With PBE+D3(BJ), we obtain for Pb substituting for In (Pb$_\text{In}$) in InBP$_{2}$ in R3m, #160 (1-in-7 replacement) a DOS within ~0.4 eV of E$_{F}$ of 0.168 states/eV per atom.
With rigid-ion Morse (force field), we obtain for the SnGeO$_{4}$ (100) surface in P$\bar{4}$2$_{1}$m, #113 (thickness t = 4.6 Å) a surface energy σ of 1.99 J/m^2.